{"formula": "ion-pair production in the gas phase (e + SnOCl2 → SnCl2⁺ + O⁻ + e)", "xc": "CCSD(T)//ωB97X-D3(BJ)", "remark": "not checked against measurements", "thermodynamic energy threshold E_thr at 0 K [eV]": 11.00}
{"formula": "the gas-phase dissociative electron attachment e⁻ + ZnCl(O2CH) → Zn(O2CH) + Cl⁻", "xc": "PBE0-D3(BJ)//ωB97X-D3(BJ)", "remark": "not checked against measurements", "thermodynamic energy threshold E_thr at 0 K [eV]": 0.81}
{"formula": "ionizing collision of an electron with a free NbO2(OH) molecule producing NbO(OH) + O⁺ + 2e", "xc": "ωB97M-V//ωB97X-D3(BJ)", "remark": "not checked against measurements", "thermodynamic energy threshold E_thr at 0 K [eV]": 20.47}
{"formula": "the gas-phase ion-pair formation e⁻ + cyclohexene → C6H9⁺ (SMILES [CH]1C=CCCC1) + H⁻ + e⁻", "xc": "CCSD(T)//ωB97X-D3(BJ)", "remark": "not checked against measurements", "thermodynamic energy threshold E_thr at 0 K [eV]": 9.88}
{"formula": "ionizing collision of an electron with a free RuCl2(CO)2 molecule producing RuCl(CO)2 + Cl⁺ + 2e", "xc": "PBE0-D3(BJ)//ωB97X-D3(BJ)", "remark": "not checked against measurements", "thermodynamic energy threshold E_thr at 0 K [eV]": 15.81}
{"formula": "gas-phase dissociative ionization e⁻ + MnMe(CO) → MnMe + CO⁺ + 2 e⁻", "xc": "r2SCAN-D4//ωB97X-D3(BJ)", "remark": "not checked against measurements; a structure keeps a stray imaginary mode; a ground state's spin is unsure", "thermodynamic energy threshold E_thr at 0 K [eV]": 15.00}
{"formula": "gas-phase dissociative electron attachment e⁻ + Sb(vinyl)2 → Sb(vinyl) + C2H3⁻", "xc": "r2SCAN-D4//ωB97X-D3(BJ)", "remark": "not checked against measurements", "thermodynamic energy threshold E_thr at 0 K [eV]": 2.11}
{"formula": "gas-phase dissociative ionization e⁻ + n-C5H12 → CH3CHCH2CH2CH3 + H⁺ + 2 e⁻", "case": "parent molecule: pentane", "xc": "ωB97M-V//ωB97X-D3(BJ)", "thermodynamic energy threshold E_thr at 0 K [eV]": 17.61}
{"formula": "electron attachment to an isolated AsH(CF3) molecule with dissociation into neutral AsH and the CF3⁻ anion", "xc": "PBE0-D3(BJ)//ωB97X-D3(BJ)", "remark": "not checked against measurements", "thermodynamic energy threshold E_thr at 0 K [eV]": 0.94}
{"formula": "the gas-phase ion-pair formation e⁻ + Ni(C2H4)(CO) → Ni(C2H4)⁻ + CO⁺ + e⁻", "xc": "r2SCAN-D4//ωB97X-D3(BJ)", "remark": "not checked against measurements; the double hybrid and the other functionals disagree", "thermodynamic energy threshold E_thr at 0 K [eV]": 15.89}
{"formula": "gas-phase dissociative ionization e⁻ + GeMe2(vinyl) → GeMe(vinyl)⁺ + CH3 + 2 e⁻", "xc": "CCSD(T)//ωB97X-D3(BJ)", "remark": "not checked against measurements", "thermodynamic energy threshold E_thr at 0 K [eV]": 9.95}
{"formula": "gas-phase ion-pair process e⁻ + Si(SiH3)Cl → SiCl⁺ + SiH3⁻ + e⁻", "xc": "ωB97M-V//ωB97X-D3(BJ)", "remark": "not checked against measurements", "thermodynamic energy threshold E_thr at 0 K [eV]": 8.15}
{"formula": "gas-phase electron-impact dissociative ionization e + Si(CF3)F2 → SiF2⁺ + CF3 + 2e", "xc": "B2GP-PLYP-D3(BJ)//ωB97X-D3(BJ)", "remark": "not checked against measurements", "thermodynamic energy threshold E_thr at 0 K [eV]": 12.04}
{"formula": "gas-phase negative ion formation via e⁻ + SnH2Br → SnHBr⁻ + H", "xc": "r2SCAN-D4//ωB97X-D3(BJ)", "remark": "not checked against measurements", "thermodynamic energy threshold E_thr at 0 K [eV]": 0.10}
{"formula": "the gas-phase dissociative ionization e⁻ + GaMe(OH2) → GaMe + H2O⁺ + 2 e⁻", "xc": "r2SCAN-D4//ωB97X-D3(BJ)", "remark": "not checked against measurements", "thermodynamic energy threshold E_thr at 0 K [eV]": 12.60}
{"formula": "gas-phase dissociative electron attachment e⁻ + NbF4(NHMe) → NbF3(NHMe)⁻ + F", "xc": "PBE0-D3(BJ)//ωB97X-D3(BJ)", "remark": "not checked against measurements", "thermodynamic energy threshold E_thr at 0 K [eV]": 4.51}